First-principles data

NiW₄S₈ (P3̄m1) by DFT (r2SCAN) => mass per unit volume 7.65 g/cm3, formation energy with respect to competing phases 53 meV per atom, atomization energy per atom 5.41 eV per atom
YFe5Ge (P4/nmm) by DFT (r2SCAN) => mass per unit volume 7.02 g/cm3, formation energy with respect to competing phases 74 meV per atom, atomization energy per atom 4.68 eV per atom, DOS at the Fermi level 0.78 per eV per atom
Ti₃Te₂O₁₂ (P3̄1c) by DFT (r2SCAN) => mass per unit volume 4.97 g/cm3, formation energy with respect to competing phases 48 meV per atom, atomization energy per atom 5.25 eV per atom
Ca₁₀Ti₉H₄O₂₆ (Pm) by r²SCAN+U => mass per unit volume 3.69 g/cm3, formation energy with respect to competing phases 39 meV per atom